DFT results

compound & system & theory & remark & equilibrium charge state for E_F = E_VBM of a-ZrO2 [e] & stable charge q with the Fermi energy at the amorphous ZrO2 conduction-band edge [e] \\
\hline
interstitial H near the interface of amorphous ZrO2 on amorphous Al2O3 & 1.7 Å into the amorphous Al2O3 from interface 1, bonded to 1 O at charge +1, bonded to 1 Al at charge -1 & hybrid DFT (HSE06) & one site in one model; shallow levels aren't counted & 1 & -1 \\